Computed values

Q: What does r²SCANh give for barium zinc oxide (BaZnO2) (Pnma)?
A: The E_form is -2.22 eV per atom.

Q: What does PBE give for CoFe3Si4 (R3)?
A: The volume per atom is 11.1 Å3/atom.

Task: estimate the r2SCAN result for NpLuF6 (Pmn21).
Answer: volume per atom 13.0 Å3/atom

Task: estimate the r2SCAN result for LiCs7Si8 (Pa-3).
Answer: volume per atom 37.8 Å3/atom

Q: What does PBEsol give for B19′ PdTi?
A: The density is 8.49 g cm⁻³ and the total density of states (TDOS) at E_F is 1.04 per eV per atom.

Q: What does HSEsol give for Hf2BiRbO6 (R3)?
A: The volume per atom is 14.1 Å3/atom.

Task: estimate the r²SCAN+rVV10 result for NaCsH2 (P63/mmc).
Answer: density 3.08 g cm⁻³, formation energy with respect to competing phases 88 meV/atom and cohesive energy 1.86 eV per atom

Q: What does r²SCAN+rVV10 give for Al3LuSe6 (P-31m)?
A: The volume per atom is 25.3 Å3/atom.

Task: estimate the r²SCAN+U result for CoVO3 (P-1).
Answer: E_form -2.00 eV per atom

Task: estimate the PBE result for BeNdSi (P63/mmc).
Answer: density 5.24 g cm⁻³, formation energy with respect to competing phases -55 meV/atom and total density of states (TDOS) at E_F 0.56 per eV per atom

Q: What does r2SCAN give for Sr2TeS (R-3m)?
A: The E_form is -2.21 eV per atom.

Task: estimate the r²SCAN+rVV10 result for NbAuTl2O4 (C2/m).
Answer: magnetization M 0.00 μB/atom